{"compound": "m-zirconia", "system": "Nb–Sc defect pair (Nb_Zr–Sc_Zr), in its lowest form at each charge", "method": "hybrid DFT (HSE06)", "remark": "the supercell may bias an open shell's anisotropy; not checked against measurements", "(0/-1) charge transition level above the VBM at -1.5% hydrostatic volume change [eV]": 4.112, "(0/-1) charge transition level above the VBM at +1.5% hydrostatic volume change [eV]": 4.027, "(0/-1) charge transition level above the VBM at -2% biaxial strain in the (001) plane [eV]": 4.254, "(0/-1) charge transition level above the VBM at +2% biaxial strain in the (001) plane [eV]": 3.941, "CTL (0/-1) referenced to the valence band edge at -1% strain, uniaxial loading along [100] [eV]": 4.105, "CTL (0/-1) referenced to the valence band edge at +1% strain, uniaxial loading along [100] [eV]": 4.011}
{"compound": "reaction SiHCl3* → SiHCl2* + Cl* on Si-terminated MnP-type RhSi(011) (axes b < a < c) precovered with 7.6 Cl per nm²", "system": "1.58 nm² cell", "method": "rev-vdW-DF2", "remark": "this method missed its lab check on clean surfaces' barriers; the layer rearranges into a higher form than its reference, and a lower one may exist; the clean surface's value is doubtful; it binds differently on the clean surface", "transition-state energy relative to that on the clean surface, both referenced to the gas phase [eV]": 2.01}
{"compound": "amorphous Ga-Zn oxide (Ga:Zn = 1:2)", "system": "Zn atom (with a share of the trapped electrons; neighbours O at 2.01, 2.14 and 2.19 Å; nearest metal Zn at 2.46 Å; 1.97 Å from the defect) at an O vacancy (charge 0; the missing O was bonded to 4 Zn; nearest metals Zn at 1.7 Å, Zn at 1.8 Å, Zn at 2.0 Å, Zn at 3.1 Å and Zn at 3.3 Å)", "method": "DFT (r2SCAN)", "remark": "such values missed their lab check; a learned potential made the glass", "⁶⁷Zn quadrupole coupling constant (C_Q) [MHz]": 30.6, "asymmetry η_Q of the quadrupole coupling tensor": 0.66}
{"compound": "a-SiO₂ terminated by OH at an areal density of 4.1 nm⁻²", "system": "band of the rock of CH3 bonded to C (mixed with the C-C stretch of CH2 bonded to C and Si; wag of CH2 bonded to C and Si; one mode per cell) at the reacting site after the step O-H* + Si(nPr)Cl3 → O-Si(nPr)Cl2* + HCl, 1.5 nm² cell", "method": "r2SCAN+rVV10", "remark": "not checked against measurements; one small patch, and a learned potential made the glass; the product may have lower forms", "I_IR per cell (E ⊥ surface) [km/mol]": 2.2}
{"compound": "LiF(100)", "system": "reaction Li* + F* + 2 NMe3(g) → Li vacancy + LiF(NMe3)2(g) at a top Li atom (originally bonded to 5 F), 1.18 nm² cell", "method": "r2SCAN+rVV10", "remark": "not checked against measurements", "overall reaction energy per removed atom [eV]": 2.50}
{"compound": "polar orthorhombic (Pca21) ZrO₂ with Zn on 3.12% of the cation sites and W on 3.12% of the cation sites", "system": "stress-free, one quasi-random Zr30ZnWO64 cell, uniform polarization reversal through the tetragonal structure", "method": "r2SCAN+rVV10", "cell volume per cation at the saddle point [Å³]": 33.95, "calculated band gap (at the transition state) [eV]": 3.10}
{"compound": "InP (indium phosphide)", "space_group": "F-43m", "system": "Cu on In's site at the In core of the Lomer edge dislocation, Burgers vector 1/2⟨110⟩, line along ⟨110⟩, glide plane (001), core structure: 5/7 ring, one defect per 16.7 Å of line", "method": "DFT (r2SCAN)", "remark": "this method missed its lab check in Si; may be much too strong, as the cell's other dislocations add to the shear; includes the potential of a charged line, which depends on the cell; the crystal between the cell's cores is strongly sheared", "defect–dislocation binding energy at E_F = E_V + 0.37 eV, positive for attraction [eV]": 1.17, "defect–dislocation binding energy at E_F = E_V + 0.61 eV, positive for attraction [eV]": 0.61}
{"compound": "amorphous 1:3:2 indium-gallium-zinc oxide", "system": "O atom (bonded to 1 In, 2 Ga and 1 Zn; 3.93 Å from the defect) at interstitial H (charge -1; as H on metal; nearest metals Ga at 1.6 Å, Zn at 1.8 Å, Ga at 3.1 Å, In at 3.2 Å and Ga at 3.3 Å)", "method": "LAK on r2SCAN geometries", "remark": "such values missed their lab check; a learned potential made the glass; usually not the lowest form at this charge; the sign means little, as η is near 1", "¹⁷O quadrupole coupling constant (C_Q) [MHz]": -3.04}
{"compound": "amorphous 2:3:1 indium-gallium-zinc oxide", "system": "Ga atom (bonded to 4 O; 3.04 Å from the defect) at interstitial H (charge -1; as a hydroxyl; nearest metals Zn at 2.4 Å, Ga at 2.6 Å, In at 2.7 Å, In at 2.8 Å and Ga at 3.0 Å)", "method": "DFT (r2SCAN)", "remark": "not checked against measurements; a learned potential made the glass; it may ionize in a larger cell; metals trap two of the electrons, and in HSE06 such forms are almost never as stable as charge +1; without the cell's charged background, about 0.2 eV higher per unit of positive charge; with the core hole its sign may differ", "Ga 1s binding energy shift without final-state effects, relative to the Ga average in the defect-free film [eV]": -0.01, "change in the atom's initial-state Ga 1s binding energy on introducing the defect [eV]": -0.39}
{"compound": "bare (10-10) face of AlN", "system": "surface Al atom (bonded to 3 N, and to O of the adsorbate; level with the adsorbate-free surface's top heavy atom; Al-N 1.87 to 1.90 Å, Al-adsorbate O 1.88 Å; one of 3 alike) beside intact adsorbed Mo(CO)6, coverage 1.08 per nm²", "method": "r2SCAN ΔSCF on r2SCAN+rVV10 geometries", "remark": "its lab check passed, but had no case like this; a bond of the surface opens", "ΔBE(Al 2p3/2) vs. the substrate peak [eV]": 1.33, "initial-state contribution to the Al 2p3/2 core-level shift relative to the substrate peak [eV]": 1.18, "ΔBE_final(Al 2p3/2) vs. substrate peak [eV]": 0.15}
{"compound": "W (tungsten)", "space_group": "Pm-3n", "system": "vacancy-mediated Pd diffusion, on W's site, paired with a vacancy of W", "method": "optB86b-vdW on r2SCAN geometries", "remark": "not checked against measurements", "E_m (3D) [eV]": 3.10, "maximum saddle-point energy of the dopant-moving jumps, with the lowest dopant–vacancy pair as zero [eV]": 2.34, "solute–vacancy binding enthalpy at 0 K (positive when the pair is bound) [eV]": 0.28}
{"compound": "Mg₃CdTe₄", "space_group": "P-43m", "system": "P on the Cd site, an ordered alloy", "method": "G0W0 from r2SCAN + r2SCAN+rVV10 relaxation energies", "remark": "spin-orbit coupling matters here, and is left out; a charge may not be stable; the host's gap may be too narrow; not converged with the cell's size; not checked against measurements", "charge-state transition level (2+/+) referenced to the VBM [eV]": 0.41, "charge-state transition level (+/0) referenced to the VBM [eV]": 1.88, "charge-state transition level (0/-) referenced to the VBM [eV]": 1.76, "charge-state transition level (2-/3-) referenced to the VBM [eV]": 3.01}